| Crystal | Space group | Case | Functional | Remark | Result |
|---|---|---|---|---|---|
| Ta2Mn3Ge | R-3m, No. 166 | - | WC | - | electronic density of states near the Fermi level (within about 0.4 eV) 0.943 states/eV per atom; spin polarization around the Fermi energy 45.04 %; largest on-site spin moment 1.194 μ_B |
| V3GaN | Cmcm, No. 63 | - | DFT (PBEsol) | - | electronic density of states near the Fermi level (within about 0.4 eV) 0.770 states/eV per atom |
| Ca2RhAl3 | P63/mmc | - | HSE12s | - | electronic density of states near the Fermi level (within about 0.4 eV) 0.419 states/eV per atom |
| Pd7ZnAs2Te2 | I4/mmm | neutral Te-on-As antisite, 24-atom cell | DFT (PBEsol) | - | electronic density of states near the Fermi level (within about 0.4 eV) 0.406 states/eV per atom |
| ZrTiPd14 | P4/mmm, No. 123 | - | DFT-LDA | - | electronic density of states near the Fermi level (within about 0.4 eV) 0.987 states/eV per atom |
| Fr2AgTlI6 | Fm-3m, No. 225 | Cd_Tl center, 1 of 4 replaced | SCAN+rVV10 | doubtful | electronic density of states near the Fermi level (within about 0.4 eV) 0.456 states/eV per atom |
| delta-AuSn | - | Y_Au center, 1 of 16 replaced | DFT (PBEsol) | - | electronic density of states near the Fermi level (within about 0.4 eV) 0.387 states/eV per atom |
| Ca6AgGa5 | Cmmm, No. 65 | V_Ca[0] center (next to 2 Ag and 6 Ga), periodic cell with 36 atoms | DFT (PBEsol) | - | electronic density of states near the Fermi level (within about 0.4 eV) 0.520 states/eV per atom |
| Hf2SnSe4Te2 | P3m1 | - | r2SCAN-L | - | electronic density of states near the Fermi level (within about 0.4 eV) 0.175 states/eV per atom |
| Ti4O5 | I4/m, No. 87 | C_O center (5-fold site), 20% C-doped | HSE06 hybrid DFT | - | electronic density of states near the Fermi level (within about 0.4 eV) 0.171 states/eV per atom |
| PtNiPb2O6 | R3, No. 146 | Fe_Pb center (site 2 of 2), 1 of 6 replaced | HSE06 hybrid DFT | not the ground state | electronic density of states near the Fermi level (within about 0.4 eV) 0.044 states/eV per atom; spin polarization around the Fermi energy -21.05 %; net magnetic moment of the simulation cell (spin only) 10 μ_B; largest on-site spin moment 4.152 μ_B |
| YFe2SiP | I4mm | Pt substituting for Fe, 1 in 10 | MGGAC | - | electronic density of states near the Fermi level (within about 0.4 eV) 0.462 states/eV per atom |
| CuNbSe3 | R-3 | - | DFT (PBEsol) | - | electronic density of states near the Fermi level (within about 0.4 eV) 0.482 states/eV per atom |
| HfAgCu4 | F-43m | - | GAM | - | electronic density of states near the Fermi level (within about 0.4 eV) 0.425 states/eV per atom |
| Ru4Rh3Ni | P-6m2, No. 187 | - | HSE06 hybrid DFT | - | electronic density of states near the Fermi level (within about 0.4 eV) 0.830 states/eV per atom |
| Ba5Al5Sn | P-6m2, No. 187 | Hg_Al center (4-fold site), 1 of 20 replaced | r2SCAN meta-GGA | - | electronic density of states near the Fermi level (within about 0.4 eV) 0.358 states/eV per atom |
| InGaSn2 | P4/mmm, No. 123 | - | r2SCAN+D3(BJ) | doubtful: the k-mesh, or the interpolation on it, may be too coarse | electronic density of states near the Fermi level (within about 0.4 eV) 0.374 states/eV per atom |
| hexagonal Pt2Si | - | Cr_Si center (site 1 of 2), 16.7% Cr-doped | DFT (PBEsol) | - | electronic density of states near the Fermi level (within about 0.4 eV) 0.467 states/eV per atom; spin polarization around the Fermi energy 49.21 %; net magnetic moment of the simulation cell (spin only) 2.029 μ_B; largest on-site spin moment 2.110 μ_B |
| hcp Al | P63/mmc | Ge substituting for Al, 3.12% Ge | r2SCAN meta-GGA | - | electronic density of states near the Fermi level (within about 0.4 eV) 0.384 states/eV per atom |
| MoAl12 | Im-3, No. 204 | - | HSE06 hybrid DFT | - | electronic density of states near the Fermi level (within about 0.4 eV) 0.265 states/eV per atom |
| Rh3Zn | I4/mmm | - | HSE06 hybrid DFT | - | electronic density of states near the Fermi level (within about 0.4 eV) 0.534 states/eV per atom |
| Zr3Se4Te2 | - | S_Te center in a sheet, 16.7% S-doped | DFT (PBEsol) | - | electronic density of states near the Fermi level (within about 0.4 eV) 0.193 states/eV per atom |
| Ca3AuSn3Ge2 | P31m | - | N12 | - | electronic density of states near the Fermi level (within about 0.4 eV) 0.415 states/eV per atom |
| Sc2BiS | R-3m, No. 166 | As_Bi center, 1 of 7 replaced | HISS | - | electronic density of states near the Fermi level (within about 0.4 eV) 0.344 states/eV per atom |